Computed values

Task: estimate the PBEsol result for RP Sr4Ti3O10 ((001) film at +1% biaxial strain, space group Fmm2, the ideal Ruddlesden-Popper cell's axes a ≤ b) (remark: not checked against measurements; its symmetry isn't settled).
Answer: lattice constant a 3.925 Å, lattice constant b 3.925 Å, lattice constant c 27.824 Å, volume per formula unit 214.37 Å³ and mean bond angle at the anions that join octahedra 176.3 degrees

Q: What does LDA give for Ga0.75Sc0.25N (wurtzite), Al content 50% of cation sites (fully relaxed, single Al24Sc12Ga12N48 SQS)?
A: The lattice constant a is 3.214 Å and the lattice constant c is 5.017 Å.

Q: What does r2SCAN give for hexagonal close-packed osmium?
A: The lattice constant a is 2.738 Å and the lattice constant c is 4.317 Å.
As measured, it has a = 2.735, c = 4.319 Å (hcp, 293 K).

Q: What does r2SCAN give for Zn/Ti co-doped rocksalt GaN with 8.33% Zn and 8.33% Ti on the cation sites (fully relaxed, single Ga40Zn4Ti4N48 SQS) (remark: not checked against measurements)?
A: The lattice constant a is 4.234 Å.

Task: estimate the r2SCAN+rVV10 result for Sc-substituted GaN in the layered hexagonal phase, kept flat, with Sc at 41.7% cation-site occupancy (in-plane cell vectors of the wurtzite phase's (0001) plane scaled by -3% biaxial strain, one special quasi-random Ga28Sc20N48 cell) (remark: not checked against measurements).
Answer: lattice constant a 3.233 Å and lattice constant c 5.137 Å

Q: What does RPBE give for fluorite-type PtIn2?
A: The lattice constant a is 6.5376 Å.
Measurements on it find a = 6.35 Å (C1 (fluorite or antifluorite type)).

Q: What does r2SCAN+rVV10 give for Ba-doped polar orthorhombic HfO2 (Pca2₁) with Ba on 3.12% of cation sites and charge-compensating vacancies on 1.56% of O sites ((001)-oriented film at 0% biaxial strain, single Hf31BaO63 special quasirandom structure) (remark: not checked against measurements)?
A: The lattice constant a is 5.253 Å, the lattice constant b is 5.019 Å and the lattice constant c is 5.071 Å.

Q: What does LDA give for Zn and Zr co-doped wurtzite AlN (16.7% and 16.7% of cation sites, respectively) ((0001)-oriented film at -3% biaxial strain, single Al32Zn8Zr8N48 special quasirandom structure) (remark: not checked against measurements)?
A: The lattice constant a is 3.104 Å and the lattice constant c is 5.152 Å.

Q: What does r2SCAN give for zinc-blende-type GaN alloyed with Ca and Ge at cation fractions of 8.33% and 8.33%, respectively (fully relaxed, single Ga40Ca4Ge4N48 SQS) (remark: not checked against measurements)?
A: The lattice constant a is 4.553 Å.

Q: What does LDA give for zinc-blende-type GaN alloyed with Zn and Zr at cation fractions of 12.5% and 12.5%, respectively (fully relaxed, single Ga36Zn6Zr6N48 SQS) (remark: not checked against measurements)?
A: The lattice constant a is 4.524 Å.

Q: What does LDA give for a (001) superlattice of rock-salt SrO and BaO (1 and 1 cation planes in turn, stress-free, space group P4mm, pseudocubic axes a ≤ b) (remark: not checked against measurements)?
A: The lattice constant a is 5.240 Å, the lattice constant b is 5.240 Å, the lattice constant c is 5.354 Å and the volume per formula unit is 36.74 Å³.

Q: What does r2SCAN give for V2GeC (P63/mmc)?
A: The lattice constant a is 3.001 Å and the lattice constant c is 12.033 Å.
When it is measured, a = 3, c = 12.25 Å (MAX phase).

Task: estimate the r2SCAN result for Mg and Ta co-doped wurtzite AlN (16.7% and 8.33% of cation sites, respectively) ((0001)-oriented film at -1% biaxial strain, single Al36Mg8Ta4N48 special quasirandom structure) (remark: not checked against measurements).
Answer: lattice constant a 3.152 Å and lattice constant c 5.070 Å

Task: estimate the PBEsol result for B3 (zinc blende) Al0.75Sc0.25N substitutionally doped with 8.33 cation% Zn and 8.33 anion% O (fully relaxed, single Al32Sc12Zn4N44O4 SQS) (remark: not checked against measurements).
Answer: lattice constant a 4.506 Å

Q: What does r2SCAN give for LaGa2 (P6/mmm) (remark: the lattice has imaginary phonons at 295 K in one or more functionals)?
A: The lattice constant a is 4.296 Å and the lattice constant c is 4.491 Å.
Experimentally, it has a = 4.33, c = 4.41 Å (AlB2 type (C32)).

Task: estimate the LDA result for rutile TiO2 with 2 Al for Ti and 1 O vacancy in 8 formula units (lowest arrangement found, (110) film strained 50% of the way to the lattice of RuO2, space group Cm, the ideal rutile cell's axes a ≤ b) (remark: not checked against measurements).
Answer: lattice constant a 4.467 Å, lattice constant b 4.467 Å, lattice constant c 3.003 Å, volume per formula unit 29.94 Å³ and largest deviation of a cell angle from 90° 1.7 degrees

Q: What does PBEsol give for layered hexagonal (held flat) Al0.83Sc0.17N with Y on 12.5% of the cation sites (stress-free, one quasi-random Al34Sc8Y6N48 cell) (remark: not checked against measurements)?
A: The lattice constant a is 3.455 Å and the lattice constant c is 4.338 Å.

Task: estimate the LDA result for layered hexagonal (held flat) Ga0.75Sc0.25N with In on 12.5% of the cation sites (stress-free, one quasi-random Ga30Sc12In6N48 cell) (remark: not checked against measurements).
Answer: lattice constant a 3.435 Å and lattice constant c 4.577 Å

Q: What does r2SCAN+rVV10 give for rock salt AlN with Zn on 6.25% of the cation sites and Mo on 2.08% of the cation sites (stress-free, one quasi-random Al44Zn3MoN48 cell) (remark: not checked against measurements)?
A: The lattice constant a is 4.062 Å.

Q: What does PBEsol give for rutile TiO2 with 2 Y for Ti and 1 O vacancy in 8 formula units (lowest arrangement found, (110) film clamped to the lattice of IrO2, space group Cm, the ideal rutile cell's axes a ≤ b) (remark: not checked against measurements; the rutile cell is partly reconstructed; for one orientation of the dopants)?
A: The lattice constant a is 4.548 Å, the lattice constant b is 4.825 Å, the lattice constant c is 3.161 Å, the volume per formula unit is 34.07 Å³ and the largest deviation of a cell angle from 90° is 10.8 degrees.

Task: estimate the PBEsol result for AlN with dual cation substitution by Zn (4.17%) and V (2.08%) in the layered-hexagonal (h-BN-type) phase, layers held planar (fully relaxed, single Al45Zn2VN48 SQS) (remark: not checked against measurements).
Answer: lattice constant a 3.304 Å and lattice constant c 4.174 Å

Task: estimate the r2SCAN+rVV10 result for wurtzite ZnO with Ca on 25% of the cation sites (stress-free, one quasi-random Zn36Ca12O48 cell) (remark: not checked against measurements).
Answer: lattice constant a 3.370 Å and lattice constant c 5.200 Å

Task: estimate the PBEsol result for a perovskite SrTiO3/BaTiO3 (110) superlattice (1 and 3 cation planes in turn, stress-free, space group Pm, pseudocubic axes a ≤ b) (remark: not checked against measurements).
Answer: lattice constant a 3.970 Å, lattice constant b 3.970 Å, lattice constant c 3.957 Å, volume per formula unit 62.36 Å³, mean bond angle at the anions that join octahedra 173.0 degrees and largest deviation of a cell angle from 90° 0.2 degrees

Task: estimate the r2SCAN+rVV10 result for Sc-substituted AlN in the layered hexagonal phase, kept flat, with Sc at 25% cation-site occupancy (in-plane cell vectors of the wurtzite phase's (0001) plane scaled by +1% biaxial strain, one special quasi-random Al36Sc12N48 cell) (remark: not checked against measurements).
Answer: lattice constant a 3.252 Å and lattice constant c 4.417 Å